1. Ga2STe2 [R-3m, no. 166], constrained to the Sb2STe2 lattice: r2SCAN+rVV10 mean density of states in a window of roughly ±0.2 eV centred on EF 0.428 states/eV per atom